Computed values

According to r²SCAN on HSE06 geometries, gallium incorporated on the aluminum sublattice neighboring a hydrogen interstitial in wurtzite aluminum nitride (charge 0, spin 1/2, about Cs symmetry, nucleus: N with 4 Al at 1.88 to 1.90 Å, 2.32 Å from the atom with the most spin) (remark: this charge is never the stable one) has a ¹⁴N nuclear quadrupole coupling constant of -0.04 MHz and a Voronoi atomic spin population ρ of 0.058 electrons.